Task: estimate the rev-vdW-DF2 result for Co(PF3)4/CoSi2(110) with mixed Co/Si termination (remark: some starts fell apart, so it may be short-lived).
Answer: longest Co-P bond length in the adsorbate 2.08 Å and longest F-P bond length in the adsorbate 1.63 Å